Calculated properties

crystal; case; functional; remark; result
fluorine-terminated anatase TiO₂(101) with 5.2 terminal and 5.2 bridging F atoms per square nanometre; "I atom (in H2ISi; bonded to Si) of reacted SiH2I2 (split into FH2ISi (with F from the slab, with no bond to the surface) and I (on Ti)), 0.86 nm⁻² coverage"; HSE06 ΔSCF on r2SCAN+rVV10 geometries; "not checked against measurements; other products may be lower"; I 3d5/2 binding energy shift relative to I bonded to Si in gas-phase SiH₂I₂ -0.47 eV
Si-terminated bare CoSi₂(111) surface (outermost trilayer Si-Co-Si); "I atom (bonded to Hf; one of 2 alike) of intact adsorbed HfI4, 0.91 nm⁻² coverage"; r2SCAN ΔSCF on r2SCAN+rVV10 geometries; "not checked against measurements; at best metastable, as a reacted form is lower"; "ΔBE(I 3d5/2) vs. I bonded to Hf in HfI₄(g) (adsorbate-free surface work function Φ added) -1.72 eV; I 3d5/2 BE shift, initial-state part (adsorbate-free surface WF added, reference: I bonded to Hf in gas-phase HfI₄) 0.08 eV; I 3d5/2 BE shift due to final-state effects, referenced to I bound to Hf in HfI₄ vapor (WF of the adsorbate-free surface added to the BE) -1.80 eV"
Ir(111), with a quarter layer of O in fcc hollows (2×2); "I atom (in I3Ti; bonded to Ti) of reacted TiI4 (split into I3Ti (on Ir and O) and I (on Ir)), coverage 0.98 per nm²"; RPBE ΔSCF on r2SCAN+rVV10 geometries; "not checked against measurements; other products may be lower"; core-level I 3d5/2 binding-energy shift (relative to I bonded to Ti in gaseous titanium tetraiodide, after adding the adsorbate-free surface's work function) -2.02 eV
bare Co(0001); I atom (bonded to 3 Co of the surface) of reacted HI (split into I (on Co) and H (on Co)), coverage 1.19 per nm²; PBEsol ΔSCF on r2SCAN+rVV10 geometries; "not checked against measurements; other products may be lower"; ΔBE(I 3d5/2) vs. I bonded to H in HI(g) (adsorbate-free surface work function Φ added) -2.82 eV
clean TiN(100); "I atom (in H2ISi; bonded to Si, and to Ti of the surface) of the adsorbed product of the step SiH2I2 → SiH2I* + I*, 0.86 nm⁻² coverage"; RPBE ΔSCF on r2SCAN+rVV10 geometries; "not checked against measurements; the program warned about the relaxation's electronic state; the product may have lower forms"; ΔBE(I 3d5/2) vs. I bonded to Si in SiH₂I₂(g) (adsorbate-free surface work function Φ added) -3.75 eV
clean α-Al₂O₃(0001) surface; "I atom (bonded to Ti, and to Al of the surface; I-Ti 2.88 Å, I-surface Al 2.61 Å) of intact adsorbed TiI4, 0.73 nm⁻² coverage"; r2SCAN ΔSCF on r2SCAN+rVV10 geometries; "not checked against measurements; partly dissociated, with a bond stretched by over 18%; at best metastable, as a reacted form is lower"; "core-level I 3d5/2 binding-energy shift (relative to I bonded to Ti in gaseous titanium tetraiodide) -1.04 eV; initial-state part of the I 3d5/2 shift (relative to I bonded to Ti in gaseous titanium tetraiodide) -0.36 eV; final-state (screening) part of the I 3d5/2 shift (relative to I bonded to Ti in gaseous titanium tetraiodide) -0.68 eV"
hydroxylated monoclinic ZrO₂ (1̄11) facet with 4.5 μ-OH groups per nm²; "I atom (bonded to Hf; one of 2 alike) of intact adsorbed HfI4, 0.75 nm⁻² coverage"; HSE06 ΔSCF on r2SCAN+rVV10 geometries; "not checked against measurements; a bond of the surface opens"; I 3d5/2 binding energy shift relative to I bonded to Hf in gas-phase HfI₄ -2.97 eV